Within PBEsol+U, BaSrZnTeO6 (space group F-43m) (remark: doubtful: the cell and its end members may not have kept one structure) is found to have a ΔH_mix relative to Ba2ZnTeO6 (Fm-3m) and Sr2ZnTeO6 (Fm-3m) of 8.273 meV atom⁻¹.